Simulation summary

Within PBE, LuPdAl (P-62m) is found to have a total magnetic moment per atom of 0.0 Bohr magnetons per atom.
rhombohedral ReCoF₆ (R3̄) was studied in r2SCAN, where its total magnetic moment per atom equals 0.0 Bohr magnetons per atom.
Ru4Pt4Sb (Cmmm) was studied in r2SCAN, quasi-harmonic to first order, where its mean linear thermal expansion coefficient at 300 K from r2SCAN equals 8.3 ×10⁻⁶ K⁻¹, its average linear thermal expansion coefficient from 300 to 1000 K calculated with r2SCAN equals 8.7 ×10⁻⁶ K⁻¹, its mode-averaged Grüneisen parameter at 300 K calculated with the r²SCAN functional equals 2.24 and its isochoric temperature derivative of pressure at 300 K from r2SCAN equals 5.68 MPa/K.
Experiment gives CuBr (zincblende, F-43m) a band gap of 3.1 eV. tetragonal CuBr (I4/m) was studied in HSE06, where its calculated band gap equals 1.7 eV.
Cs2RbYBr6 (P21/c) was studied in r2SCAN+rVV10, where its calculated density equals 3.78 g/cm3, its formation energy with respect to competing phases equals 24 meV per atom and its cohesive energy equals 3.68 eV per atom.
Within r2SCAN, monoclinic RuScPb₂O₆ (C2/m) is found to have a calculated band gap of 0.4 eV.
cubic Co₅Zr (F4̄3m) was studied in PBE, where its total magnetic moment per atom equals 1.1 Bohr magnetons per atom.
Within r2SCAN+rVV10, tetragonal La₂CsI₅ (I4/mcm) is found to have a volume per atom of 39 Å³ per atom.
rhombohedral SnNi₃SbS₂ (R3̄m) (no spin) was studied in r2SCAN+rVV10, where its volume per atom equals 16 Å³ per atom.
monoclinic MgLaNaSb₂ (P2₁/m) was studied in r2SCAN, where its E_f equals -1.0 eV per atom.
rhombohedral CrFeO₃ (R3̄) was studied in r2SCAN, where its maximum local magnetic moment equals 3.73 μB, its magnetization equals 0.00 T and its energy advantage of parallel spin alignment over the best alternative arrangement equals -207 meV per magnetic atom.
orthorhombic Sn₂NiMgLi₄ (Pmm2) was studied in r2SCAN, where its calculated density equals 4.41 g/cm3, its formation energy with respect to competing phases equals 28 meV per atom, its cohesive energy equals 2.75 eV per atom and its N(EF) equals 0.31 per eV per atom.